r²SCAN predicts that the sodium thallium ruthenium fluoride NaTlRuF6 in #149 has a CBM effective mass of 15.00 m₀.
r²SCAN gives Cu3TeS2 in #12 an ε2 at 3 eV excluding the intraband (Drude) term of 3.1 and an ε2 at 5 eV excluding the intraband (Drude) term of 8.5.
r²SCAN+U gives the thallium copper chromium fluoride Tl3Cu2CrF9 in #12 a magnetisation μ0M of 0.21 T and a spin polarization ratio at the Fermi level of -100 %.
r²SCAN gives the terbium iridium germanide Tb2Ir3Ge5 in #72 a formation enthalpy of -0.80 eV/atom.
r²SCAN gives the tantalum iron silicide TaFeSi in #62 a g(EF) of 0.57 per eV per atom.
r²SCAN+U gives the magnesium iron oxide MgFe11O18 in #1 an electron m* at 13° relative to [10−1] of 3.1 m₀, an electron m* at 15° relative to [111] of 8.0 m₀ and an electron m* at 23° relative to [1−10] of 21 m₀.
r²SCAN predicts that Sc2Pd3In2 in R-3m has a PDOS(EF) of scandium 3d orbitals per eV per atom of Sc of 0.49, a PDOS(EF) of palladium 4d orbitals per eV per atom of Pd of 0.15, a PDOS(EF) of indium 5s orbitals per eV per atom of In of 0.052 and a PDOS(EF) of indium 5p orbitals per eV per atom of In of 0.20.
r²SCAN+rVV10 predicts that Ba4Co2Se4I5 in I4/m has a mean atoms-in-molecules (AIM) charge on Ba of 1.50 e, a mean atoms-in-molecules (AIM) charge on Co of 0.62 e, a mean atoms-in-molecules (AIM) charge on Se of -0.87 e and a mean atoms-in-molecules (AIM) charge on I of -0.75 e.
r²SCAN gives Ba3Sr2Pt2 in C2/m a R(450 nm) of 27 %, a R(550 nm) of 50 %, a R(633 nm) of 57 % and a R(650 nm) of 57 %.
r²SCAN+rVV10 predicts that InNb4Te8 in Imm2 has an electric field gradient Vzz at In of -2.88 ×10²¹ V/m², an asymmetry parameter of the electric field gradient at In of 0.77, a magnitude of the In quadrupole coupling constant of 53.8 MHz and a highest nuclear quadrupole resonance frequency of indium of 8.52 MHz.
r²SCAN+U predicts that Na2LiCoF6 in I4/m has a volume of 10.5 Å³ per atom.
r²SCAN+U gives the sodium chromium titanium oxide Na3Cr3TiO8 in #166 a mean Cr spin moment together with the spin it induces in its surroundings of 3 μB.